First-principles data

Sc4RhPd2Ag [R-3m] was studied in DFT-r2SCAN, where its DOS near EF (about ±0.2 eV) equals 0.558 states/eV per atom.

Within DFT-r2SCAN, the (10-10) face of PdNi5 [P-3m1, no. 164] (4.4 Å film) is found to have a DOS near EF (about ±0.2 eV) of 1.070 states/eV per atom, a spin polarisation of the electronic states near the Fermi level of -73.16 % and a largest local spin magnetic moment μ_spin of 1.040 Bohr magnetons.

The (11-20) face of CuZnOS [P3m1, no. 156] (6.6 Å film) was studied in DFT-PBEsol, where its DOS near EF (about ±0.2 eV) equals 0.454 states/eV per atom.

Within MGGAC, the (100) face of NiTi [P2_1/m, no. 11] (11.3 Å film) is found to have a DOS near EF (about ±0.2 eV) of 0.729 states/eV per atom.

Within DFT-PBEsol, the (100) face of TiTaW4 [Cmmm, no. 65] (8.9 Å film) (remark: doubtful) is found to have a DOS near EF (about ±0.2 eV) of 0.811 states/eV per atom.

The (110) surface of V3Ni2 [I4/mmm] (7.0 Å film) was studied in DFT-r2SCAN, where its DOS near EF (about ±0.2 eV) equals 1.419 states/eV per atom.

Within HSE03, the (001) face of WPt2 [Cmcm, no. 63] (4.5 Å film) is found to have a DOS near EF (about ±0.2 eV) of 0.671 states/eV per atom.

Within DFT-PBEsol, the (100) face of Zr3Ga3Al [C2/m, no. 12] (9.7 Å film) is found to have a DOS near EF (about ±0.2 eV) of 0.471 states/eV per atom.

Within HSEsol, the (110) surface of Ti3MoGa2 [P4/mmm] (6.8 Å film) is found to have a DOS near EF (about ±0.2 eV) of 0.734 states/eV per atom.

The (010) face of Hf3TaNb2C6 [C2/m, no. 12] (4.8 Å film) was studied in DFT-HSE06, where its DOS near EF (about ±0.2 eV) equals 0.310 states/eV per atom.

Within DFT-HSE06, the (311) face of NbMo [Fd-3m, no. 227] (7.7 Å film) is found to have a DOS near EF (about ±0.2 eV) of 0.760 states/eV per atom.

Within DFT-PBEsol, the (10-10) face of UPtAl [P-62m, no. 189] (5.9 Å film) is found to have a DOS near EF (about ±0.2 eV) of 2.578 states/eV per atom, a spin polarisation of the electronic states near the Fermi level of 65.01 % and a largest local spin magnetic moment μ_spin of 2.301 Bohr magnetons.

Within DFT-r2SCAN, the (10-11) surface of PdAu2 [R-3m] (8.6 Å film) (remark: doubtful) is found to have a DOS near EF (about ±0.2 eV) of 0.432 states/eV per atom.

Ca4Pd2N [I4/mmm, no. 139] was studied in DFT-HSE06, where its DOS near EF (about ±0.2 eV) equals 0.399 states/eV per atom.

Within r2SCAN-L, a two-dimensional crystal of BiTeSe4 [P-1, no. 2] (1 layer) is found to have a DOS near EF (about ±0.2 eV) of 0.688 states/eV per atom.

Within DFT-PBEsol, a (001) film of NbRh (about 11 Å thick, with Ta for the outermost Nb) is found to have a DOS near EF (about ±0.2 eV) of 0.728 states/eV per atom.